## niobium nickel germanide (Nb2NiGe2) (C2/m, monoclinic), (100) slab, 17.1 Å thick layer
r2SCAN meta-GGA results
workfunction: 4.25 eV

## Fe-Pt-Ni compound Fe6PtNi2 (C2/m, monoclinic), (001) slab, 10.5 Å thick layer
DFT (PBEsol) results
mean density of states in a window of roughly ±0.2 eV centred on EF: 1.065 states/eV per atom
spin polarization near the Fermi level: -42.17 %
max. atomic spin moment ms: 2.907 Bohr magnetons